| formula | symmetry | case | functional | remark | result |
|---|---|---|---|---|---|
| amorphous Si3N4 with 4.3×10¹⁴ cm⁻² NH2 and 4.3×10¹⁴ cm⁻² NH | - | reaction N-H* + Ru(EtCp)2 → N-Ru(EtCp)* + EtCpH (Ru(EtCp)2 = bis(ethylcyclopentadienyl)ruthenium) at a full inhibitor layer of acetic acid (bound by AcOH + NH2* → C2H3O2* + NH3; 4.3 per nm²), less one molecule per cell,, at a gas pressure of 10 Pa, in a 1.16 nm² simulation cell | transition-state theory on ωB97M-V//r2SCAN+rVV10 | not checked against measurements; its edge-sharing tetrahedra may be unusually reactive; one patch of a glass that a learned potential made; the separated products may be too high; the slab has a lower form; with estimated vibrations | Arrhenius activation energy of desorption of the gaseous product (250 °C) 1.30 eV; log10 of the rate constant of desorption of the gaseous product in s⁻¹ (250 °C) 5.8 |
| elemental gallium-I | - | DFT-r2SCAN optimised structure, a0 < c0 < b0 | PBEsol + Boltzmann transport with a constant mean free path | not checked against measurements | transverse orbital magnetoresistance Δρ/ρ (averaged over three axes, with field times mean free path at 100 T nm) 5.2 %; transverse orbital magnetoresistance Δρ/ρ (averaged over three axes, with field times mean free path at 1000 T nm) 80 %; longitudinal orbital magnetoresistance Δρ/ρ (averaged over three axes, with field times mean free path at 100 T nm) 1.9 %; longitudinal orbital magnetoresistance Δρ/ρ (averaged over three axes, with field times mean free path at 1000 T nm) 29 % |
| amorphous SiO2 with 4.1 OH/nm² | - | reaction O-[C4H12NSi]* + MoO2Cl2 → O-MoOCl2(O[C4H12NSi])* at a full inhibitor layer of bis(dimethylamino)dimethylsilane (bound by SiMe2(NMe2)2 + H* → SiC4H12N* + C2H7N; 2.1 per nm²), at a gas pressure of 10 Pa, in a 1.45 nm² simulation cell | transition-state theory on r2SCAN+rVV10 | not checked against measurements; one patch of a glass that a learned potential made; the slab has a lower form; with estimated vibrations | log10 of the prefactor of the reaction from the adsorbed state in s⁻¹ (400 °C) 13.2; log10 of the rate constant of the reaction from the adsorbed state in s⁻¹ (400 °C) -2.1 |
| nitrogen-on-oxygen substitutional defect in Ga2O3 (amorphous) | - | O site, d(Ga–O) = 1.84, 1.84, 1.91 Å in the defect-free cell | DD-PBE0 | a learned potential made the glass; not checked against measurements, and a related check on crystals missed; a single hole may be bound too weakly; one site in one model; may include the glass's own relaxation | effective correlation energy U 0.93 eV |
| monoclinic HfO2 | P21/c | Ti on Hf's site, charge +1, spin 1/2, about C1 symmetry, nucleus: Hf with 7 O at 2.03 to 2.27 Å, 2.27 Å from the atom with the most spin | HSE06 | hardly checked against measurements for such a metal; the isotropic part lacks core polarization | isotropic ¹⁷⁷Hf hyperfine coupling a -12.4 MHz; axial ¹⁷⁷Hf hyperfine coupling b (A∥ = a + 2b) -0.60 MHz |
| Ti(HI)(NH) adsorbed on the N/Ti-terminated TiN(100) surface | - | - | rev-vdW-DF2 | - | shortest bond from adsorbate Ti to surface N 1.94 Å; shortest bond from adsorbate Ti to surface Ti 2.83 Å; shortest bond from adsorbate N to surface Ti 2.05 Å; Ti-I bond length within the adsorbate 2.70 Å; I-H bond length within the adsorbate 1.81 Å; Ti-N bond length within the adsorbate 1.81 Å |
| Mg/Ta co-doped tetragonal HfO2 (P42/nmc) with 6.25% Mg and 12.5% Ta on the cation sites | - | cell and ions relaxed to zero stress, single Hf26Ta4Mg2O64 SQS cell | r2SCAN+rVV10 | not checked against measurements; the tetragonal cell is distorted, and is tetragonal only on average | shortest edge of the pseudocubic cell 5.026 Å; middle edge of the pseudocubic cell 5.044 Å; longest edge of the pseudocubic cell 5.170 Å |
| Ni-substituting P at the [001] symmetric tilt Σ5 (210) grain boundary in CsCl-type NiAl | - | substitutional at the most compressed Ni site, one solute per 0.73 nm² | r2SCAN | not checked against measurements | segregation energy from a substitutional site in bulk NiAl (negative if bound) -1.31 eV |
| gaseous TaF5(PH3) | - | name: pentafluoro(phosphine)tantalum | binary-encounter-Bethe (BEB) theory on Hartree-Fock orbitals with an ωB97M-V threshold | not checked against measurements; Hartree-Fock's electronic state may differ from DFT's | total electron-impact ionization cross section at 100 eV 11.5 Å²; total electron-impact ionization cross section at 200 eV 10.3 Å²; total electron-impact ionization cross section at 500 eV 6.72 Å²; total electron-impact ionization cross section at 1000 eV 4.26 Å² |
| gaseous Zn(OEt) | - | name: ethoxozinc | CCSD(T)//ωB97X-D3(BJ) | not checked against measurements | vertical ionization energy 8.27 eV; vertical electron affinity 1.49 eV; adiabatic electron affinity 1.71 eV; anion vertical detachment energy 1.99 eV |
| diamond cubic Si | Fd-3m | Au on Si's site next to B on Si's site, charge 0, spin 1, about C1 symmetry, nucleus: Si with 4 Si at 2.35 to 2.36 Å, 6.82 Å from the atom with the most spin | DD-PBE0 on HSE06 geometries | the ground state is unsure | net spin on the atom (in its Voronoi cell) 0.034 electrons |
| *SiF3CH3 → *SiF2CH3 + *F on t-WSi2(112) (tetragonal phase, Si-terminated) | - | - | harmonic transition-state theory on RPBE//rev-vdW-DF2 | - | log10 of the backward rate constant in s⁻¹ (300 °C, per site at unit coverages) -6.0; log10 of the reaction probability per collision from the gas (300 °C) -16.1 |